Calculated properties

| Crystal | Space group | Case | Functional | Remark | Substitution energy [eV] |
|---|---|---|---|---|---|
| cubic Sc₃SnO | Pm-3m | C at the O position (C_O), substitution level 1/8 | DFT (LDA) | - | 4.4 |
| monoclinic La₂C₂N₄O | C2/c | Br at the O position (Br_O), substitution level 1/6 | DFT-PBEsol | doubtful: the cell isn't fully relaxed | 5.4 |
| BeZn3O4 | Pmn21 | Cd substituting for Zn (site 2 of 2), 1 in 12 | SevenNet-l3i5 (machine-learned potential) | - | 1.2 |
| MgZnO2 | Pmma | Hg substituting for Zn (site 1 of 2), 1 in 8 | PET-MAD-S 1.6 (machine-learned potential) | - | 3.9 |